RuCu2Zn5 (I4/mmm) was studied in r2SCAN, where its width of the hyperbolic range of photon energy equals 0.00 eV, its chroma C* equals 2, its lightness L* equals 78.5, its redness a* equals -1, its yellowness b* equals -1 and its least plasma energy over polarisations equals 5.09 eV. Within an optimally tuned hybrid (PBE-based), La₅NaTe₈ (I4̄) is found to have a tuned share of exact exchange at short range of 28.3 % and a spread of the Wannier function that it's tuned on of 3.65 Å². The (110) surface of Sc3AsTe3 (Pm-3m) was studied in r²SCAN+rVV10, where its work function equals 4.6 eV. In₂Mg₃S₆ (C2/m) was studied in PBEsol, where its energy of formation equals -1.0 eV per atom. Ga₂O₅Zn₂ (Cmcm) was studied in r2SCAN, where its energy of formation equals -1.8 eV per atom. Hg₂In₄Rb (Cmmm) was studied in r²SCAN+rVV10, where its net moment equals 0.0 μB per atom. O₉Sc₂Se₃ (P6₃/m) was studied in r²SCAN+rVV10, where its shear modulus equals 15 GPa and its Young's modulus equals 38 GPa. Within PBEsol, AsCaSc₃Se₃ (Pm3̄m) (wavelength: 555, thickness: 200) is found to have a yellowness b* of -9, a chroma C* of 9, a share of sunlight that a flat surface absorbs of 59 %, a transmittance of daylight through a film 200 nm thick of 1 %, a width of the hyperbolic range of photon energy of 0.00 eV and a contrast of the reflectance between polarisations at 555 nm of 0 points. β-Ga₂O₃ was studied in G0W0 with spin-orbit coupling, where its computed band gap equals 4.8 eV. In experiments on it, the band gap is 4.9 eV (monoclinic). Within r2SCAN, NbNi₂Sn₂Y (R3m) is found to have a computed band gap of 0.5 eV. Within r²SCAN+U, RbHoTe4 (P4/nbm) is found to have a density of 5.90 g/cm³ and an energy above competing phases of 1 meV/atom. MnO₄V (Cmcm) (temperature: 300) was studied in r²SCAN+U (remark: without scattering by spins), where its lattice thermal conductivity in its best direction at 300 K by the Boltzmann equation in r2SCAN+U equals 7.11 W/(m K), its mean lattice thermal conductivity with one isotope of each element at 300 K by the Boltzmann equation in r2SCAN+U equals 6.45 W/(m K), its lattice thermal conductivity along a at 300 K by the Boltzmann equation in r2SCAN+U equals 7.11 W/(m K), its lattice thermal conductivity along b at 300 K by the Boltzmann equation in r2SCAN+U equals 5.18 W/(m K) and its lattice thermal conductivity along c at 300 K by the Boltzmann equation in r2SCAN+U equals 7.03 W/(m K).